Task: estimate the r²SCAN result for fcc Rh Σ3(112)[11̄0] symmetrical tilt grain boundary with Ta solute (on a Rh site at a distance of 1.4 Å from the grain boundary plane, 1 solute atom per 0.71 nm² of boundary) (remark: this method missed its lab check).
Answer: E_seg vs. substitutional solute in bulk Rh (E_seg < 0: segregation favored) 0.13 eV